Zn3HgSe4 in Pm, #6, (010) biaxial strain, ε∥ = -1.5%, ε⊥ = 0 / PBE+D3(BJ) / theoretical smallest direct gap 0.632 eV
Mg3Hg3Se5S in Cm, #8, (001) plane strained biaxially by +0.5% / DFT (PBEsol) / theoretical smallest direct gap 0.150 eV